First-principles data

Calculations on cyclo[CCCCHCHCH](ads) → CCHCHCHCC(ads) on the Al-terminated (100) surface of RuAl with r²SCAN+rVV10//rev-vdW-DF2 (remark: the same calculation in rev-vdW-DF2 missed its lab check; only an estimate, as no saddle converged) yield a transition-state energy relative to the adsorbed reactant of 2.17 eV. With PBEsol (partly with r²SCAN force constants) + T-matrix and Boltzmann transport, we obtain for the phosphorus monovacancy (V_P) in In1 P1 (1×10²⁰ cm⁻³ of defects in the +3 charge state, neglecting phonon-carrier scattering) (remark: the same calculation in r2SCAN missed its lab check on dopants that give free carriers; the defect's scattering is probably a little low; a lower structure may have been missed; this charge state may not be the stable one) an average rate of phonon scattering by defects at 0.5 THz of 0.56 ns⁻¹, an average rate of phonon scattering by defects at 1 THz of 17 ns⁻¹, an average rate of phonon scattering by defects at 1.5 THz of 120 ns⁻¹, an average rate of phonon scattering by defects at 2 THz of 100 ns⁻¹ and an average rate of phonon scattering by defects at 3 THz of 38 ns⁻¹. With RPBE on rescaled r²SCAN geometries, we obtain for P$_{i}$ in Ru [P6$_3$/mmc, No. 194] (ground-state site, P–Ru coordination number 6, phosphorus uptake from PH$_3$ with H$_2$ evolution) (remark: not checked against measurements; the small cell strains the interstitial, raising its energy) a solution energy without ZPE correction of 3.25 eV and an energy of dissolution (r2SCAN ZPVE included) of 3.12 eV. Calculations on the Al-terminated θ-CuAl2(110) / 4 atomic planes of hcp Ti(0001) / Al-terminated θ-CuAl2(110) junction (bottom-up, matched 1:3:1 in-plane cells, ≤ 3.7% lattice strain, aligned close-packed directions) with LDA + Landauer transport (remark: the same calculation in r2SCAN missed its lab check on sharp joins of pure metals; an idealized interface; its magnetic state is unsure) yield an AR_↑ of 6.90 fΩ m² and a specific resistance, ↓ spin channel only of 6.90 fΩ m². With r²SCAN+rVV10, we obtain for BF$_3$/Si(100)-(2×1)-H (one H bonded to each dimer atom) (molecular adsorbate, areal density 0.85 nm⁻²) a substrate deformation energy E$_{def}$,sub of 0.00 eV, an adsorbate preparation energy of 0.01 eV, an interaction energy of the strained adsorbate and surface in the distortion/interaction analysis of -0.23 eV, a change in nonlocal dispersion energy on adsorption of -0.14 eV, a change in zero-point energy upon adsorption of 0.01 eV and an ω$_{max}$ of the adsorbate (harmonic) of 1453 cm-1. With HSE06 on r²SCAN geometries, we obtain for β-Ga2O3 (C2/m) with Ge on 4.17% of the Ga sites (1.6×10²¹ cm⁻³) (periodic array of neutral dopants, site beside 4 O, at the undoped r2SCAN lattice, site symmetry m, no spin-orbit coupling) (remark: not checked against measurements; another form is close in energy, and other methods may prefer it) a free-electron density normalized to the dopant density (n/N$_{dop}$) of 1. Calculations on Be$_{i}$ diffusion in o-HfO$_2$ [Pca2$_1$, No. 29] (path: the lowest for long-range travel along one line, charge +2) with HSE06 hybrid DFT (remark: not checked against measurements) yield a lowest principal component of the activation elastic dipole tensor, transition state minus the orientation average of the ground state (positive if the crystal expands) of -6.7 eV, an intermediate principal value of the saddle-point elastic dipole tensor relative to the orientation-averaged ground state (positive = expansive) of -0.9 eV and a largest eigenvalue of ΔP$_{ij}$ = P$_{ij}$(saddle) − ⟨P$_{ij}$(ground state)⟩ averaged over orientations (positive for lattice expansion) of 6.1 eV. Calculations on gaseous Rh(MeCp)(cod) (name: (1,5-cyclooctadiene)(methylcyclopentadienyl)rhodium) with PBE0-D3(BJ)//ωB97X-D3(BJ) (remark: not checked against measurements) yield a vertical IE of 6.82 eV and an adiabatic IE of 6.38 eV. Calculations on Cu$_{Ge}$ in Ge (net spin moment: 1 μB for charge 0, 2 μB for charge -1) with DD-r²SCAN (remark: the spin is unsure; depends on the cell's size; such values missed their lab check) yield an E$_{rel}$ (q = 0, from the q = -1 geometry) of 0.02 eV, a Huang–Rhys factor S for relaxation in charge state 0 from the geometry of charge state -1 of 2.7, an effective phonon frequency ħΩ for charge state 0 in the 0/-1 configuration coordinate diagram of 8 meV, an E$_{rel}$ (q = -1, from the q = 0 geometry) of 0.03 eV, a Huang–Rhys factor S for relaxation in charge state -1 from the geometry of charge state 0 of 3.5 and an effective phonon frequency ħΩ for charge state -1 in the 0/-1 configuration coordinate diagram of 8 meV. With HSE06 + Boltzmann transport with a constant mean free path, we obtain for B1 Ru1 Ta1 [Pmma, No. 51] (r2SCAN-relaxed structure, b < c < a) (remark: not checked against measurements) an orbital contribution to the transverse MR ratio (3-axis avg., B·λ = 100 T·nm) of 2.2 %, an orbital contribution to the transverse MR ratio (3-axis avg., B·λ = 1000 T·nm) of 66 %, a three-axis-averaged longitudinal orbital magnetoresistance at Bλ = 100 T·nm of 0.91 % and a three-axis-averaged longitudinal orbital magnetoresistance at Bλ = 1000 T·nm of 13 %. With HSE06+rVV10 on r²SCAN+rVV10 geometries, we obtain for one Re atom on a free-standing pristine HfSe$_2$ monolayer with the octahedral 1T structure (remark: not checked against measurements) a penetration barrier through the sheet from the landing site of 1.40 eV. With RPBE ΔSCF on r²SCAN+rVV10 geometries, we obtain for a surface Al atom (bonded to 6 Ni and 4 Al, and to C of the adsorbate; level with the adsorbate-free surface's top heavy atom) beside reacted InMe3 (split into C2H6In (on Al and Ni) and CH3 (on Al and Ni)) on bare NiAl (110) substrate (surface coverage 1.08 nm⁻²) (remark: its lab check passed, but had no case like this; its calibration, in a metal, may not carry over; other products may be lower) a BE(Al 2p3/2) relative to the Fermi edge with single-line experimental calibration of 72.71 eV. Calculations on gaseous IrCp(CO)(NMe3) with PBE0-D3(BJ) yield a minimum Ir-C distance from the central atom to a ligand of 1.802 Å, a longest Ir-C bond length, centre to ligand of 2.309 Å, an interatomic distance between the central iridium atom and the nitrogen atom of the ligand of 2.157 Å, an intrinsic atomic orbital charge on the central Ir of 0.51 e and a QTAIM charge on the central Ir of 0.47 e. With HSE06-D3(BJ)//r²SCAN+rVV10, we obtain for the reaction O-H* + butanal → O-(butanal·H)* on Cu$_2$O(100) with 5.6×10¹⁴ cm⁻² bridging OH (copper native oxide model) (surface cell area 1.43 nm²) (remark: not checked against measurements) an adsorbed-product state energy with respect to the isolated reactants (with annealing of the surface) of -1.07 eV. Calculations on a surface Mo atom (bonded to 2 O and 10 Mo, and to F of the adsorbate; 1.1 Å below the adsorbate-free surface's top heavy atom; one of 2 alike) beside reacted F2 (split into 2 × F (on Mo)) on Mo(110), with half a layer of O in threefold hollows (2×1) (coverage 0.89 per nm²) with PBEsol ΔSCF on r²SCAN+rVV10 geometries (remark: its lab check passed, but had no case like this; other products may be lower) yield a BE(Mo 3d5/2) relative to the Fermi edge with single-line experimental calibration of 228.34 eV and a Mo 3d5/2 chemical shift referenced to the substrate's own Mo 3d5/2 line of 0.44 eV. With PBE0-D3(BJ)//ωB97X-D3(BJ), we obtain for gaseous C3F3 (name: trifluoropropargyl radical) (remark: not checked against measurements) a vertical IE of 9.31 eV, a vertical EA of 0.99 eV and a first VDE of the corresponding monoanion of 2.82 eV.